First-principles data

Compound  Space group  Method  Birefringence  Refractive index (RI)
Pb₂SnF₆  P2₁/m  r2SCAN, of the electrons alone, at long wavelengths  0.030  1.850
CsInO  R3m  r2SCAN, of the electrons alone, at long wavelengths  0.323  2.621
LiNb₃O₈  P6̄2m  HSE06, of the electrons alone, at long wavelengths  0.254  2.411
NaCaSb  P6₃/mmc  r2SCAN, of the electrons alone, at long wavelengths  0.171  2.964